First-principles data

formula, space group, theory, mean distance from Zn to its 3 nearest neighbours [Å], mean distance from Ag to its 3 nearest neighbours [Å]
intermetallic BaYZnAg3, "Cc, No. 9", r²SCAN, 2.651, 2.756